compound	space group	functional	remark	highest Γ-point phonon frequency [1/cm]
BaIn(BF₄)F₂	No. 1	r2SCAN meta-GGA	without LO-TO splitting	1109
Mg₃TeSe₂	No. 9	r2SCAN+rVV10	without LO-TO splitting	299
SrPt₂S₄	No. 11	r2SCAN meta-GGA	without LO-TO splitting	469
AgH3C5O3S	P-1	r2SCAN meta-GGA	without LO-TO splitting	3240